Computed values

According to harmonic transition-state theory on optB88-vdW//rev-vdW-DF2, MoO2Cl2* → MoO2Cl* + Cl* on Mo(110) (remark: the same calculation in rev-vdW-DF2 missed its lab check on barriers; it probably has a faster way to split) has a log10 kf(200 °C) in s⁻¹ of 7.7, a log10 kf(300 °C) in s⁻¹ of 8.5, a log10 kf(400 °C) in s⁻¹ of 9.1, a log10 kb (s⁻¹ per site, unit coverages) at 300 °C of 5.0 and a log10 of the reaction probability per gas-surface collision at 300 °C of 0.0.